Computed values

| formula | case | theory | remark | result |
|---|---|---|---|---|
| aqueous cleavage of the Ge-Ge bond of Ge(OGeH3)(GeH3)2-GeH3 (a cluster model of germanium under its native oxide) by HF | 3 more waters included explicitly, 1 mol dm⁻³ etchant, proceeds directly with no adduct | ωB97M-V/C-PCM//B3LYP-D4 | this method missed its lab check; in ωB97M-V/SMD it lies below a neighboring minimum, so is no barrier from that side | ΔG(separated reactants → TS2) at 25 °C (H transfer) 138.8 kJ/mol |
| initially clean monoclinic WO3(001) with 0.9 × 10¹⁴ O atoms per cm² replaced, each by 2 Br atoms | reaction O(surface) + 2 HBr(g) → 2 Br(surface) + H2O(g), lateral cell area of 1.08 nm² | rev-vdW-DF2//r2SCAN+rVV10 | not checked against measurements | mean reaction energy between zero coverage and this coverage -0.39 eV |